TiRu₂Ni₂Al₃ (space group Amm2, orthorhombic), Co dopant on a Ru site, doped with 12.5% cobalt | DFT (r2SCAN) | electronic density of states near the Fermi level (within about 0.4 eV): 0.453 states/eV per atom
Hf5Pt3 (space group I4/mcm), neutral Pt vacancy (8-fold site), 32-atom cell | mBEEF | electronic density of states near the Fermi level (within about 0.4 eV): 1.012 states/eV per atom
ScPd₁₄Zn (space group P4/mmm, tetragonal), Au dopant on a Pd site (site 2 of 5), doped with 3.57% gold | WC | electronic density of states near the Fermi level (within about 0.4 eV): 1.063 states/eV per atom
NbSe2 (space group P63/mmc), In substituting for Nb (site 2 of 2), 1 in 12 | r²SCAN+SOC | electronic density of states near the Fermi level (within about 0.4 eV): 0.568 states/eV per atom
Y₂CuSe (space group P2₁/m, monoclinic), neutral Y self-interstitial, supercell size: 32 atoms | MS1 | electronic density of states near the Fermi level (within about 0.4 eV): 0.598 states/eV per atom
Zr₃Ru₄Ga (space group R-3m, rhombohedral), Sn dopant on a Ga site, 1 in every 4 substituted | rev-vdW-DF2 | electronic density of states near the Fermi level (within about 0.4 eV): 0.371 states/eV per atom
CaAg₆Ga₄ (space group P-6m2, hexagonal), Cd dopant on a Ga site (9-fold site), 1 in every 12 substituted | DFT (PBEsol) | electronic density of states near the Fermi level (within about 0.4 eV): 0.364 states/eV per atom
CuBSe₂ (space group C2/m, monoclinic) | DFT (PBEsol) | electronic density of states near the Fermi level (within about 0.4 eV): 0.220 states/eV per atom
Y₂ZnAl (space group Amm2, orthorhombic), Li dopant on a Zn site, 1 in every 6 substituted | HSE12s | electronic density of states near the Fermi level (within about 0.4 eV): 0.789 states/eV per atom
Y₆ZnSe₅ (space group C2/m, monoclinic) | EV93 | electronic density of states near the Fermi level (within about 0.4 eV): 0.369 states/eV per atom
A15 Cr₃Rh, Hf dopant on a Rh site, doped with 12.5% hafnium | DFT (r2SCAN) (remark: doubtful: the cell isn't fully relaxed) | electronic density of states near the Fermi level (within about 0.4 eV): 0.902 states/eV per atom | near-EF spin polarization: -8.68 % | total spin magnetic moment of the cell: 1.688 Bohr magnetons | max. atomic spin moment ms: 2.271 Bohr magnetons
V₃Al₂C (space group P4₁32, cubic), N dopant on a C site, 1 in every 4 substituted | hybrid DFT (HSE06) | electronic density of states near the Fermi level (within about 0.4 eV): 0.359 states/eV per atom
NbSiSb (space group P4/nmm, tetragonal) | HSE12 | electronic density of states near the Fermi level (within about 0.4 eV): 0.140 states/eV per atom
Hf₃S₂SeTe₃ (space group Cm, monoclinic) | OFR2 | electronic density of states near the Fermi level (within about 0.4 eV): 0.160 states/eV per atom
Ru₉Ir₅ (space group P3m1, trigonal), Co dopant on a Ru site (site 4 of 9), doped with 3.7% cobalt | DFT (r2SCAN) | electronic density of states near the Fermi level (within about 0.4 eV): 0.874 states/eV per atom | near-EF spin polarization: -0.84 % | max. atomic spin moment ms: 1.830 Bohr magnetons
Zr₂V₃Ru (space group P6₃/mmc, hexagonal) | DFT (PBEsol) | electronic density of states near the Fermi level (within about 0.4 eV): 1.038 states/eV per atom
SrPd₂GaSi (space group P4/nmm, tetragonal), In dopant on a Si site, 1 in every 8 substituted | DFT (r2SCAN) | electronic density of states near the Fermi level (within about 0.4 eV): 0.491 states/eV per atom
TiMo₃ (space group Fm-3m, cubic) | MN15-L | electronic density of states near the Fermi level (within about 0.4 eV): 0.777 states/eV per atom
TiPd (space group P4/mmm, tetragonal), Cu dopant on a Pd site, 1 in every 16 substituted | DFT (PBEsol) | electronic density of states near the Fermi level (within about 0.4 eV): 1.129 states/eV per atom
B2 IrAl (space group Pm-3m, cubic), Sc dopant on an Ir site, doped with 12.5% scandium | WC | electronic density of states near the Fermi level (within about 0.4 eV): 0.467 states/eV per atom
Pd₃TlH (space group Pm-3m, cubic) | DFT (PBEsol) (remark: doubtful: the average over energy may be far from the value at the Fermi level itself, and can even change the other way) | electronic density of states near the Fermi level (within about 0.4 eV): 0.162 states/eV per atom
Sc₅Pd₄Si₆ (space group C2/m, monoclinic), W dopant on a Sc site (12-fold site), 1 in every 10 substituted | DFT (PBEsol) | electronic density of states near the Fermi level (within about 0.4 eV): 0.405 states/eV per atom
Mg₂CdY₃Au₂Ag (space group Amm2, orthorhombic) | DFT (r2SCAN) | electronic density of states near the Fermi level (within about 0.4 eV): 0.685 states/eV per atom | energy relative to the composition-weighted average of Mg₃Y₃Au₂Ag and Cd₃Y₃Au₂Ag in their P-62m forms: -9.077 meV per atom
Y2SiSe (space group P4/mmm), neutral Si vacancy, 32-atom cell | DFT (PBEsol) | electronic density of states near the Fermi level (within about 0.4 eV): 0.344 states/eV per atom
V₅B₆ (space group Cmmm, orthorhombic) | DFT (r2SCAN) | electronic density of states near the Fermi level (within about 0.4 eV): 0.354 states/eV per atom
PrNiZn (space group P-62m), Pd substituting for Ni (next to 6 Pr and 3 Zn), 16.7% Pd | MVS (remark: doubtful: the cells may be in different spin or electronic states, so their differences needn't come from the stated change) | electronic density of states near the Fermi level (within about 0.4 eV): 0.978 states/eV per atom | near-EF spin polarization: 37.42 % | total spin magnetic moment of the cell: 15.16 Bohr magnetons | max. atomic spin moment ms: 2.053 Bohr magnetons
C15 LaRh₂ (space group Fd-3m, cubic), Fe dopant on a Rh site, 1 in every 16 substituted | DFT (r2SCAN) (remark: doubtful) | electronic density of states near the Fermi level (within about 0.4 eV): 0.590 states/eV per atom
γ-TiCu, Li dopant on a Cu site, doped with 5% lithium | hybrid DFT (HSE06) | electronic density of states near the Fermi level (within about 0.4 eV): 0.438 states/eV per atom
Ag2Cu5Al5 (space group P3m1) | PBEsol+D3(BJ) | electronic density of states near the Fermi level (within about 0.4 eV): 0.307 states/eV per atom
SrCu₂O₃ (space group Cmmm, orthorhombic) | MS-PBEl | electronic density of states near the Fermi level (within about 0.4 eV): 0.304 states/eV per atom
NbS (space group P3m1), Zr substituting for Nb, 1 in 18 | DFT (r2SCAN) | electronic density of states near the Fermi level (within about 0.4 eV): 0.575 states/eV per atom
ordered W₀.₅Mo₂.₅Al (space group P-4m2, tetragonal), neutral vacancy on the W sublattice, supercell size: 32 atoms | rVV10 | electronic density of states near the Fermi level (within about 0.4 eV): 0.554 states/eV per atom